Q: What does r²SCAN+rVV10 give for a gain peak (mostly the antisymmetric N-C stretch of CH3 bonded to N) in the infrared difference spectrum (after less before, reacting groups only, field normal to the surface, 20 cm-1 line width) of the step SiMe3(NMe2) → SiMe3* + NMe2* on clean Si(100)-p(2×2) with buckled dimers (1.2 nm² cell) (remark: not checked against measurements; the product may have lower forms)?
A: The infrared intensity gained (per cell, as that of one line of the same height) is 1.5 km/mol.

Q: What does HISS give for interstitial H in amorphous In-Ga-Mg-O with an In:Ga:Mg atomic ratio of 1:1:1 (mean over sites) (remark: a learned potential made the glass; not checked against measurements; some of its traps are shallow in r2SCAN, and may ionise in a larger cell)?
A: The transition level below conduction band (+1/-1) is 0.00 eV and the transition level below conduction band (+1/-1, after any downhill hop at each charge) is -0.05 eV.